First-principles data

| crystal | space group | theory | C33 [GPa] | C44 [GPa] | polycrystalline Poisson's ratio ν (Hill average) | longitudinal sound speed in the polycrystalline material [km s⁻¹] | polycrystalline transverse sound velocity [km s⁻¹] | Debye temperature from elastic wave velocities [K] |
|---|---|---|---|---|---|---|---|---|
| SnGe4Se4Te | R3m | DFT (PBEsol) | 56.31 | 35.22 | 0.238 | 3.793 | 2.223 | 255.8 |
| TaVSiC3 | P3m1 | hybrid DFT (HSE06) | 412.9 | 55.45 | 0.316 | 7.083 | 3.678 | 538.4 |